{"compound": "Hf2MnIr", "space_group": "Fm-3m", "system": "compare: mixture", "method": "DFT-PBEsol", "PBEsol equilibrium volume [Å³/atom]": 16.10, "energy of formation ΔEf (GGA-PBEsol) [eV/atom]": -0.596}
{"compound": "Ag8MnIn7Te12Se3I", "space_group": "P1", "method": "r2SCAN+rVV10", "formation enthalpy [eV/atom]": -0.35}
{"compound": "layered LiCrO2", "space_group": "R-3m", "method": "DFT-r2SCAN", "ρ [g/cm^3]": 4.35, "cohesive energy [eV/atom]": 5.11}
{"compound": "1T-MoS2", "space_group": "P-3m1", "method": "r2SCAN+rVV10", "total magnetic moment per atom [Bohr magnetons per atom]": 0.00}
{"compound": "La2Zr2O7", "space_group": "Fd-3m", "system": "(111) surface", "method": "DFT-r2SCAN", "surface energy per unit area [J/m2]": 1.11}
{"compound": "cesium manganese nitride CsMnN₂", "space_group": "Cmce, no. 64", "method": "DFT-r2SCAN", "bulk modulus [GPa]": 38}
{"compound": "SnTa₄Hf₂Sc₄C₈", "space_group": "P2/m, no. 10", "method": "DFT-r2SCAN", "formation enthalpy [eV/atom]": -0.82}
{"compound": "magnesium zirconium nitride Mg₂Zr₃N₅", "space_group": "Immm, no. 71", "system": "(015) facet", "method": "DFT-PBEsol", "WF [eV]": 2.78}